First-principles data

HSE06 (relaxed in HSE06) run on nitrogen substituting for oxygen in amorphous gallium zinc oxide with Ga:Zn = 2:1, on a threefold O site with Ga neighbors at 1.86, 1.92 and 2.02 Å in the pristine host, Fermi energy at the conduction band edge, with respect to ½N₂ and ½O₂ (remark: a learned potential made the glass; not checked against measurements, and a related check on crystals missed; one site in one model; includes a lasting rearrangement of the glass) finished: formation energy (charge +1) = 6.20 eV
HSE06 run on zinc(II) selenide, Siᵢ defect finished: distance from the Si atom to its nearest neighbour, Zn (charge +2) = 2.65 Å, distance from the Si atom to its nearest neighbour, Se (charge +1) = 2.37 Å, distance from the Si atom to its nearest neighbour, Se (charge 0) = 2.18 Å